First-principles data

formula & space group & functional & calculated lowest direct bandgap [eV] & calculated E$_{gap}$ with SO coupling [eV] \\
\hline
Na3 Np3 Pa1 S8 & R$\bar{3}$m, no. 166 & r2SCAN & 0.29 & 0.25 \\